Calculated properties

A gain peak (mostly the scissor of NH2 bonded to Si) in the infrared difference spectrum (after less before, reacting groups only, field normal to the surface, 20 cm-1 line width) of the step N-H* + SiMe3(NMe2) → N-SiMe3* + HNMe2 on β-Si3N4(10-10) with 4.5 NH2 and 4.5 NH per nm² (1.3 nm² cell) was studied in r²SCAN+rVV10 (remark: not checked against measurements; the product may have lower forms), where its gain in integrated IR intensity per cell, taken as that of one line of matching height equals 1.7 km/mol.

A gain peak (mostly the symmetric C-H stretch of CH3 bonded to N) in the infrared difference spectrum (after less before, reacting groups only, field normal to the surface, 20 cm-1 line width) of the step Hf-O-H* + SiH(NMe2)3 → Hf-O-SiH(NMe2)2* + HNMe2 (earlier: HfCl4 binds at O-H and loses Cl as HCl, then H2O replaces the grafted group's Cl with OH, releasing HCl (three times)) on α-cristobalite SiO2(101) surface with 4.9 single silanol groups per nm² (1.6 nm² supercell) was studied in r²SCAN+rVV10 (remark: not checked against measurements; the product may have lower forms), where its gain in integrated IR intensity per cell, taken as that of one line of matching height equals 62 km/mol.